Calculated properties

According to PBEsol+DMFT, Zr4Cr (space group R-3m) has a largest lasting moment of a d shell in the paramagnet of 0.773 μB, a largest instantaneous moment of a d shell of 2.144 μB and a mass enhancement of the quasiparticles of 1.242.
According to PBEsol+DMFT, IrRh2Zn (space group I4/mmm) has a largest lasting moment of a d shell in the paramagnet of 0.073 μB, a largest instantaneous moment of a d shell of 1.233 μB and a mass enhancement of the quasiparticles of 1.102.
At the PBEsol+DMFT level, CuGeF6 (space group P-1) shows a largest lasting moment of a d shell in the paramagnet of 0.972 μB and a largest instantaneous moment of a d shell of 0.988 μB.
At the PBEsol+DMFT level, FeCr2S4 (space group C2/m) (-2.4% biaxial strain in the (001) plane) shows a largest lasting moment of a d shell in the paramagnet of 0.506 μB, a largest instantaneous moment of a d shell of 2.014 μB and a mass enhancement of the quasiparticles of 1.555.
At the PBEsol+DMFT level, NiCu5 (space group P2/m) shows a largest lasting moment of a d shell in the paramagnet of 0.152 μB, a largest instantaneous moment of a d shell of 0.976 μB and a mass enhancement of the quasiparticles of 1.337.
According to PBEsol+DMFT, PdNi2Zn3 (space group P4/mmm) has a largest lasting moment of a d shell in the paramagnet of 0.051 μB, a largest instantaneous moment of a d shell of 0.890 μB and a mass enhancement of the quasiparticles of 1.204.
According to PBEsol+DMFT, MnFe2Ge (space group Fm-3m) has a largest lasting moment of a d shell in the paramagnet of 2.779 μB and a largest instantaneous moment of a d shell of 3.097 μB.
At the PBEsol+DMFT level, Sn2TiS3Se3 (space group P3m1) (at 1 GPa) shows a largest lasting moment of a d shell in the paramagnet of 0.000 μB and a largest instantaneous moment of a d shell of 1.435 μB.
At the PBEsol+DMFT level, Ba4CoCuO6 (space group C2/m) shows a largest lasting moment of a d shell in the paramagnet of 2.060 μB and a largest instantaneous moment of a d shell of 2.253 μB.
At the PBEsol+DMFT level, FeGa2Se4 (space group I-42m) shows a largest lasting moment of a d shell in the paramagnet of 3.745 μB and a largest instantaneous moment of a d shell of 3.792 μB.
At the PBEsol+DMFT level, VMo3N4 (space group P-6m2) (+2.4% shear strain between [0001] and [1-100]) shows a largest lasting moment of a d shell in the paramagnet of 0.088 μB, a largest instantaneous moment of a d shell of 1.673 μB and a mass enhancement of the quasiparticles of 1.130.
According to PBEsol+DMFT, Sc3Ru2Tl (space group P4/mmm) has a largest lasting moment of a d shell in the paramagnet of 0.063 μB, a largest instantaneous moment of a d shell of 1.445 μB and a mass enhancement of the quasiparticles of 1.051.
According to PBEsol+DMFT, TaCo2Al (space group Fm-3m) (-2.25% uniaxial strain along [110], other dimensions held) has a largest lasting moment of a d shell in the paramagnet of 0.460 μB, a largest instantaneous moment of a d shell of 1.446 μB and a mass enhancement of the quasiparticles of 1.802.
According to PBEsol+DMFT, WVS2Se2 (space group P3m1) has a largest lasting moment of a d shell in the paramagnet of 0.527 μB, a largest instantaneous moment of a d shell of 1.846 μB and a mass enhancement of the quasiparticles of 1.494.
At the PBEsol+DMFT level, NiAu5Sn6 (space group R-3) shows a largest lasting moment of a d shell in the paramagnet of 0.048 μB, a largest instantaneous moment of a d shell of 0.944 μB and a mass enhancement of the quasiparticles of 1.046.
According to PBEsol+DMFT, Ca3PdAs4 (space group Immm) has a largest lasting moment of a d shell in the paramagnet of 0.022 μB, a largest instantaneous moment of a d shell of 0.719 μB and a mass enhancement of the quasiparticles of 1.009.